Calculated properties

* Mg2CuAs2O8 (#2): SevenNet-l3i5 (machine-learned potential) (remark: without LO-TO splitting) top optical phonon 846 cm-1
* Co2PdNi4 (#166): MACE-MPA-0 (machine-learned potential) (remark: without LO-TO splitting) top optical phonon 271 cm-1
* HgSnBi2 (#225): PET-OMAD-S (machine-learned potential) (remark: without LO-TO splitting) top optical phonon 85 cm-1
* CdZn3S2Te2 (#156): PET-MAD-S 1.6 (machine-learned potential) (remark: without LO-TO splitting) top optical phonon 312 cm-1
* NbSn2S4Se2 (#12): rVV10 (remark: without LO-TO splitting) top optical phonon 296 cm-1
* LaAg3Zn2 (#194): PET-OMAD-S (machine-learned potential) (remark: without LO-TO splitting) top optical phonon 165 cm-1
* Au4In2SnSb (#139): MACE-MPA-0 (machine-learned potential) (remark: without LO-TO splitting) top optical phonon 117 cm-1
* Tl2ZrSe3 (#11): PBEsol (remark: without LO-TO splitting) top optical phonon 223 cm-1
* Al6PAs5 (C2): MACE-MPA-0 (machine-learned potential) (remark: without LO-TO splitting) top optical phonon 382 cm-1
* LaIrAl (#189): PBEsol (remark: without LO-TO splitting) top optical phonon 322 cm-1
* ZrCo4P2 (#136): PET-OMat-S (machine-learned potential) (remark: without LO-TO splitting) top optical phonon 398 cm-1
* InAl3N2As2 (P3m1): PBEsol (remark: without LO-TO splitting) top optical phonon 667 cm-1
* Sn3S5Se (#157): SevenNet-l3i5+D3(BJ) (machine-learned potential) (remark: without LO-TO splitting) top optical phonon 323 cm-1
* LaYBi2 (#166): PBEsol (remark: without LO-TO splitting) top optical phonon 158 cm-1
* CoAgAl2 (#164): PET-OMat-S (machine-learned potential) (remark: without LO-TO splitting) top optical phonon 327 cm-1
* KLiHgF6 (P312): vdW-DF-cx (remark: without LO-TO splitting) top optical phonon 415 cm-1